Calculated properties

N on B's site in h-BN (P63/mmc) (at the measured lattice, charge +1, spin 1/2, about D3h symmetry, nucleus: B with 3 N at 1.44 to 1.46 Å, 4.35 Å from the atom with the most spin, mean of 3 alike) was studied in r2SCAN on HSE06 geometries, where its C<sub>Q</sub>(¹¹B) equals 3.72 MHz and its site spin magnetisation (Voronoi-cell integration) equals 0.002 electrons.